| compound | symmetry | method | remark | formation energy from the elements [eV atom⁻¹] |
|---|---|---|---|---|
| Sc₂BiAlO₆ (scandium bismuth aluminum oxide) | R3, no. 146 | SevenNet-0 (machine-learned potential) | - | -2.77 |
| AlPN2 | Amm2 | PBE+D4 | doubtful: it includes the strain energy of another functional's geometry | -0.14 |
| AlCu₂BC₂ | P-6m2, no. 187 | MACE-MPA-0 (machine-learned potential) | - | 0.80 |
| intermetallic Au₂GaAl₃ | Pmmm, no. 47 | PET-OMat-S (machine-learned potential) | - | -0.12 |
| MnZnTe₂ (manganese zinc telluride) | R3m, no. 160 | SevenNet-0 (machine-learned potential) | not the ground state | -0.30 |
| Sc₂InN₃ (scandium indium nitride) | P-3m1, no. 164 | DFT-PBEsol | - | -1.32 |
| intermetallic CuSnAl | Fmmm, no. 69 | PET-MAD-S 1.6 (machine-learned potential) | - | 0.12 |
| Ag2NiSn | Pm | DFT (LDA) | doubtful: it includes the strain energy of another functional's geometry | 0.02 |
| SrCa₂MgSi₂ (strontium calcium magnesium silicide) | Pmn2₁, no. 31 | vdW-DF-cx | doubtful: it includes the strain energy of another functional's geometry | -0.38 |
| AlGaPSb | R3m, no. 160 | DFT-PBE | - | -0.28 |
| HfS2 | P63mc | DFT (LDA) | doubtful: it includes the strain energy of another functional's geometry | -1.69 |
| Pb₂HfTiO₆ (lead hafnium titanium oxide) | P4mm, no. 99 | RPBE | doubtful: it includes the strain energy of another functional's geometry | -2.42 |
| Zr₃CoAl₂B (zirconium cobalt aluminum boride) | Fd-3m, no. 227 | DFT-PBE | - | -0.55 |
| Pb₃Sn₃C₄Ge₂ | P3m1, no. 156 | MACE-MPA-0 (machine-learned potential) | doubtful: it includes the strain energy of another functional's geometry | 0.89 |
| intermetallic PtAg | Pm, no. 6 | DFT-r2SCAN | doubtful: it includes the strain energy of another functional's geometry | -0.02 |
| ScGa₂AlN₄ (scandium gallium aluminum nitride) | P-42m, no. 111 | DFT-PBE | - | -0.92 |
| In3AlN4 | P3m1 | PET-OMat-S (machine-learned potential) | - | -0.25 |
| ScAlN₂ (scandium aluminum nitride) | Pna2₁, no. 33 | RPBE | - | -1.54 |
| SbBPAs | R3m, no. 160 | PET-OMAD-S (machine-learned potential) | - | 0.24 |
| TiMoN₂ (titanium molybdenum nitride) | P-6m2, no. 187 | DFT-PBEsol | - | -1.12 |
| SnGeGaSb₃S₈ | Pm, no. 6 | DFT (LDA) | doubtful: it includes the strain energy of another functional's geometry | -0.29 |
| TiSrO₂Se | Pmm2, no. 25 | DFT-r2SCAN | - | -2.61 |
| YAgO₃ (yttrium silver oxide) | P6₃cm, no. 185 | MACE-MPA-0 (machine-learned potential) | - | -1.87 |
| filled skutterudite Ru₄EuSb₁₂ | - | PBE+U | - | -0.30 |